DFT-PBEsol predicts that Ru$_7$Ir$_3$ (space group P$\bar{6}$m2, no. 187) has a density of states within about 0.2 eV of the Fermi level of 0.793 states/eV per atom.